Computed values

Crystal	Method	Shortest adsorbate-to-substrate N–Ru bond distance [Å]	Adsorbate C–H bond length [Å]	Adsorbate C–N bond length [Å]	Adsorbate N–H bond length [Å]
CH3NH* on Ru(10-11)	rev-vdW-DF2	2.08	1.10	1.47	1.03